Compound, System, Method, Total net spin on nitrogen atoms [electrons], Total net spin on silicon atoms [electrons]
beta-trisilicon tetranitride, "Si-vacancy pair (Si_N–V_N), defect charge +1, S = 1/2, N positions (3 × Si, d_avg = 1.73 Å) and (3 × Si, d_avg = 1.74 Å), ~C1 point symmetry", PBEsol on HSE06 geometries, 0.31, 0.69